Simulation summary

According to PBEsol on HSE06 geometries, the Hf$_\text{Y}$-O$_\text{i}$ complex in cubic yttrium oxide (space group Ia$\bar{3}$, #206) (charge 0, spin 1/2, on the Y site with 6 O at a mean 2.28 Å, about C1 symmetry, nucleus: O with 1 O at 2.16 Å, 1 Hf at 2.18 Å and 3 Y at 2.27 to 2.49 Å, 2.16 Å from the atom with the most spin) (remark: this charge is never the stable one) has an isotropic hyperfine parameter a for ¹⁷O of -50.0 MHz, an axial component of the ¹⁷O hyperfine tensor, (A∥ − A$_{iso}$)/2 of -53.1 MHz, an electric quadrupole interaction constant eQV_zz/h of O-17 of -4.76 MHz and an atomic spin population (Voronoi partitioning) of 0.347 electrons.
According to DD-PBE0 on HSE06 geometries, Lu on Hf's site next to Ta on Hf's site in monoclinic HfO2 (space group P21/c) (charge +1, spin 1/2, about C1 symmetry, nucleus: O with 2 Hf at 2.14 to 2.16 Å and 1 Lu at 2.33 Å, with the most spin) has an isotropic hyperfine parameter a for ¹⁷O of -41.5 MHz, an axial component of the ¹⁷O hyperfine tensor, (A∥ − A$_{iso}$)/2 of -117 MHz, an electric quadrupole interaction constant eQV_zz/h of O-17 of -14.0 MHz and an atomic spin population (Voronoi partitioning) of 0.783 electrons.
According to PBEsol on HSE06 geometries, the N$_\text{O}$-Zr$_\text{Al}$ complex in alpha-alumina (space group R$\bar{3}$c, #167) (charge +1, spin 1/2, about C1 symmetry, nucleus: O with 4 Al at 1.86 to 1.98 Å, 2.66 Å from the atom with the most spin) has an isotropic hyperfine parameter a for ¹⁷O of -2.80 MHz, an axial component of the ¹⁷O hyperfine tensor, (A∥ − A$_{iso}$)/2 of -5.61 MHz, an electric quadrupole interaction constant eQV_zz/h of O-17 of 2.11 MHz and an atomic spin population (Voronoi partitioning) of 0.032 electrons.
At the r2SCAN on HSE06 geometries level, Ca on Ga's site next to In on Ga's site in β-Ga2O3 (space group C2/m) (charge +1, spin 1, on the Ga site with 6 O at a mean 2.00 Å and the Ga site with 6 O at a mean 2.00 Å, about C1 symmetry, nucleus: O with 2 Ga at 1.90 to 2.07 Å and 1 Ca at 2.31 Å, 3.67 Å from the atom with the most spin) (remark: in a test radical the isotropic part was over 25% off the all-electron value) shows an isotropic hyperfine parameter a for ¹⁷O of -45.9 MHz and an axial component of the ¹⁷O hyperfine tensor, (A∥ − A$_{iso}$)/2 of -53.9 MHz.